Simulation summary

* Ba6Au3Zn (P21/m): r²SCAN mean atomic volume 42.2 Å^3/atom
* Sc4Ni2C5 (Pmm2): r²SCAN unscreened intraband plasma energy 2.79 eV, smallest eigenvalue of the unscreened plasma frequency tensor 1.01 eV, lowest plasmon frequency 11.57 eV, solar-weighted absorptance of an optically thick sample 55 %, visible light transmittance of a 10 nm film 29 %, spectral width of the indefinite-permittivity range 0.25 eV